hybrid DFT (HSE06) predicts that C on Si's site with added H near the interface of nitrided SiO2 on 4H-SiC(11-20) (0.9 Å into the 4H-SiC from interface 1) (remark: one site in one model) has a total spin magnetic moment (q = -1) of 0.00 μB.